DFT results

At the HSE06 level, the (0 1 0) surface plane of IrRb4O4 [No. 12] (t_film = 9.7 Å) (remark: doubtful: two programs disagree under PBEsol) shows a net spin moment of 0.33 Bohr magnetons per atom.
According to HSE06, the (1 0 0) surface plane of CuAgCo2 [No. 139] (t_film = 7.1 Å) (remark: doubtful: the cells may be in different spin or electronic states, so their differences needn't come from the stated change) has a net spin moment of 1.02 Bohr magnetons per atom.
According to PBEsol, the (11-20) surface of TiVN [P3m1] (8.7 Å film) has a net spin moment of 0.11 Bohr magnetons per atom.
At the LDA level, InCo3Sc2 [No. 194] (remark: doubtful) shows a net spin moment of 0.17 Bohr magnetons per atom.
At the r2SCAN+rVV10 level, the (110) surface of CuMoO4 [Cmcm] (9.6 Å film) shows a net spin moment of 0.17 Bohr magnetons per atom.
According to r2SCAN+rVV10, CrBr2 [No. 136] has a net spin moment of 1.33 Bohr magnetons per atom.
At the PBEsol level, Cu2AgNi [No. 160] (remark: doubtful) shows a net spin moment of 0.06 Bohr magnetons per atom.
At the PBEsol level, the (1 0 0) surface plane of Ni5Ge [No. 65] (t_film = 5.3 Å) shows a net spin moment of 0.21 Bohr magnetons per atom.
At the PBEsol level, TiMnCrO6 [P312] (remark: not the ground state) shows a net spin moment of 0.56 Bohr magnetons per atom.
According to HSEsol, the (100) surface of CoAgCu [C2/m] (11.9 Å film) (remark: doubtful: the cells may be in different spin or electronic states, so their differences needn't come from the stated change) has a net spin moment of 0.66 Bohr magnetons per atom.
At the HSE06 level, a thin film exposing the (100) face of Ni2Pt4Co3 (thickness: approx. 8 Å, indexing: ordered cell, substitution: Pd for outermost Pt) shows a net spin moment of 1.14 Bohr magnetons per atom.
According to PBEsol, the (1 0 0) surface plane of Ru4VGe3 [No. 139] (t_film = 6.3 Å) has a net spin moment of 0.00 Bohr magnetons per atom.
According to r2SCAN, a thin film exposing the (101) face of Zn3TiZr2 (approximately 12 Å thick, {310} in cubic notation, with copper replacing the outermost zinc) (remark: doubtful: the cells may be in different spin or electronic states, so their differences needn't come from the stated change) has a net spin moment of 0.28 Bohr magnetons per atom.
According to rMS-RPBEl, the (110) surface of VCr2Mn [F-43m] (6.0 Å film) (remark: doubtful: the run may have ended in a false, metastable or unconverged electronic or spin state) has a net spin moment of 1.46 Bohr magnetons per atom.
At the HSE06 level, TbB6 [No. 221] (remark: doubtful: the cells may be in different spin or electronic states, so their differences needn't come from the stated change) shows a net spin moment of 0.83 Bohr magnetons per atom.
According to PBEsol, AlZnMn2 [No. 123] has a net spin moment of 1.27 Bohr magnetons per atom.
At the r2SCAN+rVV10 level, an isolated sheet of VMo2Se6 [No. 8] (1-layer-thick film) shows a net spin moment of 0.11 Bohr magnetons per atom.
At the PBEsol level, the (1 0 0) surface plane of Fe4YSi2 [No. 136] (t_film = 3.5 Å) shows a net spin moment of 0.97 Bohr magnetons per atom.
At the PBEsol level, BaSr2FeSn2O9 [P-3m1] shows a net spin moment of 0.27 Bohr magnetons per atom.
At the LDA level, the (0 1 0) surface plane of TiMn2S4 [No. 12] (t_film = 8.2 Å) shows a net spin moment of 1.05 Bohr magnetons per atom.
At the WC level, the (10-10) surface plane of Cu4PtCo [No. 164] (t_film = 9.0 Å) shows a net spin moment of 0.27 Bohr magnetons per atom.
According to GAM, Ni2SnS3 [No. 164] (remark: doubtful: it relaxed to a cell whose proportions differ from the given one's by over 8%) has a net spin moment of 0.17 Bohr magnetons per atom.
According to HSE06, Zn3Mn2MgSe6 [No. 189] has a net spin moment of 0.83 Bohr magnetons per atom.
According to HSE06, Zn3Pd4Mn [No. 47] has a net spin moment of 0.61 Bohr magnetons per atom.
At the r2SCAN level, the (100) surface of MnFeCoNi [I-4m2] (3.5 Å film) shows a net spin moment of 2.43 Bohr magnetons per atom.
At the r2SCAN level, the (10-10) surface plane of V2RuBaO8 [No. 164] (t_film = 4.8 Å) shows a net spin moment of 0.17 Bohr magnetons per atom.
According to PBEsol, Ga2NiCoIr2Hf2 [No. 115] has a net spin moment of 0.14 Bohr magnetons per atom.
According to LDA, a (010) film of RbCo3O6 (about 13 Å thick (on the ordered crystal's own axes), with Rh for the outermost Co) has a net spin moment of 0.19 Bohr magnetons per atom.
According to r2SCAN, Rh2Mn3Se8 [No. 12] (remark: not the ground state) has a net spin moment of 0.85 Bohr magnetons per atom.
According to HSE06, the (10-10) surface plane of GaMn3Hf2 [No. 194] (t_film = 12.7 Å) has a net spin moment of 1.57 Bohr magnetons per atom.
According to optPBE-vdW, AgNi3C [No. 221] has a net spin moment of 0.13 Bohr magnetons per atom.
At the HSE06 level, Sn2Cu2La3 [No. 71] shows a net spin moment of 0.13 Bohr magnetons per atom.